DFT results

junction between InxGa1−xSb (x = 0.4375) and InAs, coherently strained to (110)-oriented InAs by HSE06 + spin-orbit coupling -> conduction band offset (InAs relative to In0.4375Ga0.5625Sb) -0.867 eV, theoretical bandgap of InAs 0.300 eV
cubic YB12(100) grown on cubic HoS(100) by r2SCAN+rVV10 -> W_sep 2.36 J/m2, shortest interfacial contact distance 2.54 Å, Φ(YB12) − Φ(HoS) 2.94 eV
cubic LaPb3(110) grown on orthorhombic Ca3AsN(100) by r2SCAN+rVV10 (remark: this method failed a lab check: work of separation) -> W_sep 1.36 J/m2
Er on BeTe(001) by r2SCAN with HSE06 band edges (remark: this method failed a lab check: a barrier's change between two contacts on one III–V crystal; this method failed a lab check: a barrier's change between two nitrides or other such compounds on Si or Ge; 4f levels left out) -> n-type SBH 1.28 eV, p-type SBH 1.13 eV
orthorhombic LaScO3(100) grown on cubic Ta(110) by r2SCAN+rVV10 (remark: this method missed its lab check) -> static relative permittivity of the film normal to the interface 28.0
largely disordered Sc3V/a-HfSiO4 interface, with 2 interfacial O atoms per nm² by r²SCAN (remark: a learned potential made the glass; this method failed its lab check) -> EWF 4.005 eV
VN/AlAs(001) by r2SCAN with HSE06 band edges (remark: this method failed a lab check: a barrier's change between two contacts on one III–V crystal; this method failed a lab check: a barrier's change between two nitrides or other such compounds on Si or Ge) -> n-type SBH 1.14 eV, p-type SBH 0.85 eV
C2/m HgCdO2(100) on P-3m1 CaZn2As2(0001) by r2SCAN+rVV10 -> W_sep 1.01 J/m2, shortest interfacial contact distance 2.01 Å, interface dipole potential 0.04 eV
tetragonal Mo3B2(100) grown on hexagonal BN(0001) by r2SCAN+rVV10 -> shortest interfacial contact distance 2.57 Å, interface dipole potential 1.35 eV
junction between InxGa1−xP (x = 0.4375) and GaAs, coherently strained to (001)-oriented AlAs0.625P0.375 by HSE06 + spin-orbit coupling -> conduction band offset (GaAs relative to In0.4375Ga0.5625P) -0.156 eV, valence band offset (In0.4375Ga0.5625P relative to GaAs) -0.498 eV, theoretical bandgap of In0.4375Ga0.5625P 2.021 eV, theoretical bandgap of GaAs 1.368 eV
Pd(111) on TaN(11−20) (ε-TaN structure) by r2SCAN+rVV10 (remark: this method failed its lab check) -> W_sep 2.49 J/m2, W_adh (upper limit 2 × metal surface energy) 2.49 J/m2, contact angle 71 °
cubic KCl(110) grown on orthorhombic GeSe(001) by r2SCAN+rVV10 -> W_sep 0.18 J/m2, shortest interfacial contact distance 2.85 Å, interface dipole potential -0.74 eV
hexagonal CuI(10-10) grown on monoclinic In2Ge2O7(111) by r2SCAN+rVV10 -> W_sep 0.51 J/m2, shortest interfacial contact distance 1.92 Å, interface dipole potential 0.01 eV
P63mc ZnO(10-10) on Pnma LaBO3(101) by r2SCAN+rVV10 -> W_sep 1.11 J/m2, shortest interfacial contact distance 1.99 Å, interface dipole potential 0.87 eV
monoclinic SrAl4O7(001) on top of orthorhombic Rb2ZnCl4(010) by r2SCAN+rVV10 with HSE06 band edges -> valence band offset (SrAl4O7 relative to Rb2ZnCl4) 0.58 eV, conduction band offset (SrAl4O7 relative to Rb2ZnCl4) 0.21 eV
P63/mmc MoTe2(0001) on R-3 ZnPdF6(0001) by r2SCAN+rVV10 -> W_sep 0.72 J/m2, shortest interfacial contact distance 1.92 Å, interface dipole potential -3.50 eV
Zn0.6875Cd0.3125Se/Zn0.875Cd0.125S0.75Te0.25 on GaAs(001) by HSE06 + spin-orbit coupling -> conduction band offset (Zn0.875Cd0.125S0.75Te0.25 relative to Zn0.6875Cd0.3125Se) 0.311 eV, valence band offset (Zn0.6875Cd0.3125Se relative to Zn0.875Cd0.125S0.75Te0.25) -0.098 eV, theoretical bandgap of Zn0.6875Cd0.3125Se 1.890 eV, theoretical bandgap of Zn0.875Cd0.125S0.75Te0.25 2.103 eV
Ni(001)/rutile-structured TiO2(101) interface by r2SCAN+rVV10 with HSE06 band edges -> n-type SBH 0.62 eV [expt.: Ni on TiO2 (rutile): Schottky barrier for electrons 1.1 eV (film, 298 K, effective barrier, thermally grown oxide on Ti, current-voltage)]
rhombohedral CaCN2(01-12) grown on cubic CdTe(110) by r2SCAN+rVV10 -> W_sep 0.32 J/m2, shortest interfacial contact distance 2.34 Å, interface dipole potential -0.78 eV
NiSi2/Si(111), with Al segregation by r²SCAN -> areal energy density of the interface 0.09 J/m2
Pd(111)/Mo2N(101) interface by r2SCAN+rVV10 -> interfacial distance 1.86 Å
Ag(110)/1L WSe2 contact by r2SCAN+rVV10 with HSE06 band edges (remark: this method failed a lab check: a barrier's change between two contacts, against spectra) -> n-type SBH 0.479 eV, p-type SBH 1.27 eV
hexagonal BeO(10-10) on top of orthorhombic TcP3(100) by r2SCAN+rVV10 with HSE06 band edges -> valence band offset (BeO relative to TcP3) -3.89 eV, conduction band offset (BeO relative to TcP3) 4.75 eV
WTe2/WSeS vdW heterojunction by r2SCAN+rVV10 with HSE06 band edges (remark: this method failed a lab check: barrier for holes) -> valence band offset (WSeS relative to WTe2) -1.134 eV